First-principles data

Crystal & System & Functional & Remark & Mean Cl-Ir ICOHP (added Cl bonded to 3 Ir, in an hcp hollow) [eV] & Mean Cl-Ir bond order ICOBI (added Cl bonded to 3 Ir, in an hcp hollow) \\
\hline
Ir(111), with a quarter layer of O in fcc hollows (2×2), after adsorbing 7.9 Cl per nm² & 1.02 nm² cell & r2SCAN+rVV10 & from a provisional projection & -1.60 & 0.24 \\